{"compound": "tetragonal Nb3Te2", "space_group": "I4/mmm, no. 139", "method": "r²SCAN+rVV10, Reuss's bound at 300 K", "BR (300 K, r2SCAN) [GPa]": 46.2}